* the gas-phase reaction SiCl3(OMe) → SiHCl3 + HCHO: PBE0-D3(BJ) (remark: not checked against measurements) molar enthalpy of reaction, Δ_rH_m, at 298 K 203.0 kJ/mol, entropy of reaction at 298 K and 1 bar 149 J/(mol K)
* NH-terminated TiN(111) (a full NH monolayer on the sites of the next N layer), H2 adsorbed, 0.93 nm² slab cell, gas phase at 10 Pa: transition-state theory on r2SCAN+rVV10 (remark: not checked against measurements) log10 of the fractional coverage of physisorbed or chemisorbed intact molecules in equilibrium with the gas at 250 °C, not counting reactions -7.8
* interstitial O at the coincidence interface of NiAl(110) with Ta-terminated WC-type TaN(0001), one solute atom per 1.51 nm², matched at 13:20 surface cells, rotated by 16.1°, TaN strained by 1.5% and -0.6%: RPBE (remark: the same calculation in r2SCAN missed its lab check; an idealized interface, with no sites tried inside the TaN; the conductor would break within itself first) ΔW_sep per solute atom (Rice-Wang), solute on the TaN fracture surface, negative for embrittlement -2.59 eV
* the reaction CH3CC* → CH2CC* + H* on Mo(111): harmonic transition-state theory on rev-vdW-DF2 (remark: this method missed its lab check on barriers) 200 °C forward rate constant, log10(k/s⁻¹) 9.4, 300 °C forward rate constant, log10(k/s⁻¹) 10.0, 400 °C forward rate constant, log10(k/s⁻¹) 10.4, log10 of the reverse reaction rate per site in s⁻¹ at unit coverages and 300 °C 5.9
* surface formed by adsorbing 3.5 Br per nm² on clean NiSi(010) (Miller indices in the Pnma cell whose shortest axis is b), reaction Br(g) → Br(surface), 1.13 nm² slab cell: r2SCAN+rVV10 (remark: not checked against measurements; a rebuilt layer, which a real surface needn't reach; the starting surface has a lower form) mean ΔE_rxn from zero up to this coverage -3.27 eV
* BiBa2Sb2 in Immm, #71, r²SCAN geometry, a < b < c setting: HSE06 (remark: without dispersion, so weakly bound layers or chains may lie too far apart) areal ballistic conductance for transport normal to the (001) plane 0.0510 ×10¹⁵ S/m², areal ballistic conductance for transport normal to the (100) plane 0.211 ×10¹⁵ S/m², areal ballistic conductance for transport normal to the (010) plane 0.433 ×10¹⁵ S/m², areal ballistic conductance for transport normal to the (110) plane 0.307 ×10¹⁵ S/m², areal ballistic conductance for transport normal to the (101) plane 0.193 ×10¹⁵ S/m², areal ballistic conductance for transport normal to the (011) plane 0.346 ×10¹⁵ S/m²
* Pca21-phase Hf0.5Zr0.5O2 doped with 12.5% Gd and 6.25% Ti (cation-site basis) and containing 3.12% compensating O vacancies (O-site basis), 0 GPa, Hf13Zr13Gd4Ti2O62 quasirandom supercell, single configuration, single domain, 1-axis on the long axis, 3-axis on the polarization vector as defined from cubic fluorite: PBEsol (remark: not checked against measurements; the polar phase is strongly distorted) piezoelectric coefficient d33 -1.3 pm/V, piezoelectric coefficient d31 -0.8 pm/V, piezoelectric coefficient d32 -0.8 pm/V, piezoelectric coefficient d15 0.8 pm/V, piezoelectric coefficient d24 10.7 pm/V, substrate-clamped piezoelectric response d33,f along c -1.81 pm/V
* interstitial H near the interface of amorphous Al2O3 on β-Ga2O3(-201), 1.1 Å into the amorphous Al2O3 from interface 2, bonded to 1 O at charge +1, bonded to 1 Ga at charge -1: HSE06 (remark: one site in one model; a metastable level; the H stays a proton, with its electrons on the stack's own atoms; this method missed its lab check; includes rebonding) vertical level above valence band of β-Ga2O3 (charge -1 to 0) 0.79 eV, relaxation energy after the vertical transition from charge -1 to 0 1.81 eV, ΔQ (0/-1) 4.6 amu^½ Å